DFT results

[r²SCAN] strontium copper oxide (SrCu2O2) (I4_1/amd): formation energy = -1.53 eV/atom